Calculated properties

| compound | case | method | remark | Ead (negative values indicate attraction to the surface) [eV] |
|---|---|---|---|---|
| SiH(NMe2)3 adsorbed on α-quartz SiO2(0001) with 9.7 geminal silanols per nm² | coverage 0.70 per nm², intact | r2SCAN+rVV10 | this method missed its lab check | -0.80 |